Simulation summary

Q: What does ωB97X-D3(BJ) give for gaseous V(NHMe)4⁺ (singlet, cation of: tetrakis(methylamido)vanadium)?
A: The ZPE is 5.957 eV.

Task: estimate the ωB97X-D3(BJ) result for gaseous WCl5(NMe3)⁻ (triplet, anion of: pentachloro(trimethylamine)tungsten).
Answer: ZPE 3.571 eV